Simulation summary

Q: What does optB88-vdW give for PdAu2Cu2Zn2(001) surface (space group No. 12) (18.8 Å slab) (remark: doubtful: it includes the strain energy of another functional's geometry)?
A: The γ_surf is 1.6 J/m^2.

Q: What does PBEsol give for LaCo2AsN(100) surface (space group No. 63) (3.7 Å slab)?
A: The γ_surf is 1.5 J/m^2.

Q: What does r2SCAN+SOC give for In4Sn5(010) surface (space group No. 12) (7.2 Å slab) (remark: doubtful: it includes the strain energy of another functional's geometry)?
A: The γ_surf is 0.3 J/m^2.

Q: What does r²SCAN give for the (010) surface of Nb3WMo2 (space group Cm) (6.4 Å film)?
A: The γ_surf is 3.3 J/m^2.

Q: What does HSEsol give for Co2Pt(100) surface (space group No. 12) (3.9 Å slab) (remark: doubtful: it includes the strain energy of another functional's geometry)?
A: The γ_surf is 2.1 J/m^2.

Q: What does HSE06 give for the (001) surface of ferberite (FeWO4) (space group P2/c) (4.9 Å film) (remark: doubtful: it includes the strain energy of another functional's geometry)?
A: The γ_surf is 0.6 J/m^2.

Q: What does PET-OMAD-S (machine-learned potential) give for Pd8AuSn2(001) surface (space group No. 12) (12.1 Å slab)?
A: The γ_surf is 1.4 J/m^2.

Q: What does HSE12s give for the (100) surface of Ga3Al2N2P3 (space group I-4m2) (5.4 Å film) (remark: doubtful: it includes the strain energy of another functional's geometry)?
A: The γ_surf is 1.0 J/m^2.